[WC] BaPd2As2 (C2/m), pressure: 3 GPa: H − H(I4/mmm) = -14.94 meV/atom
[LDA] O (I4/mmm), pressure: 4 GPa, input space group: Fmmm (remark: doubtful: it includes the strain energy of another functional's geometry): H − H(I4/mmm) = -0.010 meV/atom
[MACE-MPA-0 (machine-learned potential)] HgI (F-43m), pressure: 0.5 GPa (remark: doubtful: it includes the strain energy of another functional's geometry): H − H(I4/mmm) = 251.6 meV/atom